{"formula": "O-O dimer formed by self-trapped holes (peroxide, defect charge +2) in a-InGaZnO4 at a reduced mass density of 5.53 g/cm³", "case": "on atoms within a few Å of an O site at the top of the valence band, originally bonded to Zn at 1.89 Å, Zn at 1.91 Å, In at 2.13 Å", "xc": "DD-PBE0", "remark": "a learned potential made the glass; not checked against measurements, and a related check on crystals missed; one site in one model", "trap depth E_c − E_t (2+/0) [eV]": 2.28, "trap level E_t − E_v (2+/0) [eV]": 1.21}